Calculated properties

According to N12, orthorhombic CrMoRu (Imma) has an E_form of 0.22 eV/atom.